formula	space group	case	theory	superconducting temperature with 0.05 electrons per atom in r2SCAN [K]	superconducting temperature by anisotropic theory with 0.05 electrons per atom in r2SCAN [K]	electron-phonon coupling λ with 0.05 electrons per atom in r2SCAN	logarithmic mean energy of the phonons that couple with 0.05 electrons per atom in r2SCAN [meV]
HgNbHS2	P-6m2	carriers: electrons, per-atom: 0.05	DFT (r2SCAN)	16.9	25.2	1.30	14.5
boron monosulfide (BS)	P6_3/mmc, #194	carriers: electrons, per-atom: 0.05	DFT (r2SCAN)	28.5	29.1	0.97	33.0